Computed values

The (0 0 1) face of Nb₆Mn₅Ru (space group Immm, no. 71) (6.5 Å film) was studied in r2SCAN, where its mean density of states in a window of roughly ±0.2 eV centred on E_F equals 0.870 states/eV per atom, its spin polarization P close to the Fermi level equals -11.45 % and its maximum local spin moment equals 3.187 μB.

Within r2SCAN, a K substitutional (K_Bi) in rhombohedral Bi (space group R3̄m, no. 166) (1 in 32) is found to have a substitution energy of 0.11 eV.

Within HSE06, the (1 1 0) face of Sc₃VRu₄ (space group P4/mmm, no. 123) (10.9 Å film) is found to have a work function φ of 3.97 eV.

Within HSE06, the (1 1 0) face of Ti₃Ru (space group P4/mmm, no. 123) (4.3 Å film) is found to have a mean density of states in a window of roughly ±0.2 eV centred on E_F of 0.771 states/eV per atom.